According to WC, 4H hexagonal Ag (uniaxial [11-20] strain of +2.4%) has an average DOS within approximately ±0.2 eV of the Fermi level of 0.280 states/eV per atom and a mean magnitude of the group velocity on the Fermi surface of 13.36 10⁵ m/s.